Computed values

LAK on r2SCAN geometries run on amorphous Ga-Zn-O with Ga:Zn = 5:1, Ga atom (bonded to 4 O; 3.14 Å from the defect) at an O vacancy with one H 2.0 Å away (charge -1; as H on metal; the missing O was bonded to 3 Ga; the metals nearest to the vacant site are Ga at 1.2 Å, Ga at 1.5 Å, Ga at 2.9 Å, Ga at 3.3 Å and Ga at 3.5 Å) (remark: such values missed their lab check; a learned potential made the glass; metals trap two of the electrons; includes a lasting rearrangement of the glass; the sign means little, as η is near 1) finished: NQCC C_Q for Ga-71 = 15.8 MHz
LAK on r2SCAN geometries run on amorphous Ga-Zn oxide (Ga:Zn = 1:5), O atom (bonded to 4 Zn; 2.85 Å from the defect) at an O vacancy holding one H (charge -1; as H on metal; the missing O was bonded to 1 Ga and 2 Zn; nearest metals Ga at 1.5 Å, Zn at 1.5 Å, Zn at 1.9 Å, Zn at 3.1 Å and Zn at 3.2 Å) (remark: such values missed their lab check; a learned potential made the glass; it may ionize in a larger cell; metals trap two of the electrons, and in HSE06 such forms are almost never as stable as charge +1) finished: C_Q(¹⁷O) = 4.36 MHz
RPBE ΔSCF on r2SCAN+rVV10 geometries run on TiN(111) with NH adsorbed at 100% of the lattice positions that the next N atoms would occupy, O atom (bonded to C) of intact adsorbed CO, surface coverage 1.08 nm⁻² (remark: not checked against measurements; an idealized termination; a bond of the surface opens; the hole is probably overscreened in this small cell) finished: O 1s BE shift (after adding the work function of the surface without adsorbates, reference: O attached to C in CO vapor) = -6.57 eV
r2SCAN+rVV10//rev-vdW-DF2 run on AlH(hfac) on Cu(111), hfac: hexafluoroacetylacetonate (remark: the same calculation in rev-vdW-DF2 missed its lab check) finished: ΔEf (vs. Al(s), H₂O(g), CH₄(g), HF(g), H₂(g)) = 7.76 eV
r2SCAN meta-GGA run on Zr on Ir's site in amorphous Ir45Ta55, mean over sites (remark: not checked against measurements; a learned potential made the glass; only 2 sites gave a value) finished: substitutional defect formation energy (bulk Zr and bulk Ir reservoirs) = 1.21 eV
r2SCAN ΔSCF on r2SCAN+rVV10 geometries run on Ta(110) (clean surface), N atom (bonded to 2 C and Si, and to Ta of the surface) of intact adsorbed SiMe3(NMe2), surface coverage 0.81 nm⁻² (remark: not checked against measurements) finished: core-level N 1s binding-energy shift (relative to N bonded to 2 C and Si in gaseous SiMe3(NMe2), after adding the adsorbate-free surface's work function) = 0.87 eV, initial-state contribution to ΔEB(N 1s), referred to the vacuum level by adding the adsorbate-free slab's work function, relative to the N site with one Si and 2 C neighbors in (CH3)3SiN(CH3)2(g) = 3.25 eV, relaxation contribution to the N 1s XPS chemical shift (referenced to N with 2 C and one Si as bonded neighbors in TMSDMA vapor, work function of the surface before adsorption added) = -2.38 eV
TASK on r2SCAN geometries run on Si₃Ge (P-4m2) doped with thallium to 7.5×10²⁰ cm⁻³ (2.08% of the silicon sites), ordered alloy, periodic neutral dopants, site beside 2 Si and 2 Ge, undoped r2SCAN lattice, site symmetry mm2, no SOC (remark: not checked against measurements; another form is close in energy, and other methods may prefer it) finished: valence band edge shift due to doping (lowest split component) = -0.832 eV, spectral weight of the lowest sublevel of the split valence band edge = 7 %, ΔE on doping of the 2nd-lowest split VBM level = 0.161 eV, spectral weight carried by the second-lowest component of the split valence band maximum = 45 %, change on doping of the energy of the third-lowest level split off the valence band edge = 0.242 eV, share of spectral weight in the third-lowest sublevel of the split VBM = 42 %
rev-vdW-DF2//r2SCAN+rVV10 run on (101) surface of α-cristobalite SiO₂ with 4.9 Q³ silanols per nm², reaction O-Sn(iPr)(NMe2)2* + H2O → O-Sn(iPr)(NMe2)(OH)* + HNMe2 (co-reactant's ligand exchange; following O-H* + Sn(iPr)(NMe2)3 → O-Sn(iPr)(NMe2)2* + HNMe2; the grafted Sn is bonded to one O of the surface), 1.63 nm² supercell (remark: not checked against measurements) finished: reactant adsorption energy (negative if bound) = -0.65 eV, ΔE from infinitely separated reactants to infinitely separated products = -0.06 eV, energy of reaction ΔEr at the most favourable site studied (reactants and products both separated) = -0.28 eV, energy of reaction with all products still adsorbed, relative to the isolated reactants = -0.71 eV, energy of desorption of the volatile reaction product = 0.65 eV
LAK on r2SCAN geometries run on amorphous indium gallium zinc oxide with an atomic ratio of In:Ga:Zn = 2:1:3, Zn atom (bonded to 3 O; to 4 O without the defect; 2.11 Å from the defect) at an O vacancy (charge 0; the missing O was bonded to 2 In and 2 Zn; nearest metals In at 1.3 Å, Zn at 2.1 Å, In at 2.4 Å, Zn at 3.1 Å and Zn at 3.1 Å) (remark: such values missed their lab check; a learned potential made the glass) finished: ⁶⁷Zn C_Q = 14.2 MHz
r2SCAN on r2SCAN+rVV10 geometries run on MoSe₂ (2H polytype, P63/mmc) containing 6.7×10²⁰ I atoms per cm³ on 2.08% of its Se lattice sites, layered bulk, periodic dopants (q = 0), undoped r2SCAN+rVV10 cell, w/o SOC (remark: not checked against measurements) finished: energy change from undoped to doped crystal for the lowest majority-spin sublevel of the conduction band minimum = -0.160 eV, percentage spectral weight in the lowest-lying majority-spin level of the split conduction band bottom = 41 %, doping-induced shift of the second-lowest sublevel of the split conduction band edge (majority spin) = -0.009 eV, majority-spin weight of the second-lowest level split from the CBM = 53 %
ωB97M-V//ωB97X-D3(BJ) run on gas-phase dissociation MnCp(CO)(OH2)⁻ (in loosely held pieces) → MnCp(CO)⁻ + H2O (remark: not checked against measurements; spin-contaminated) finished: dissociation energy at 0 K = 0.48 eV
HSE06 hybrid DFT run on zinc-blende ZnS (space group F-43m), Pd on Zn's site finished: nearest-neighbor Pd-S distance (charge state -2) = 2.30 angstrom, palladium displacement from the lattice site in the -2 charge state = 0.73 angstrom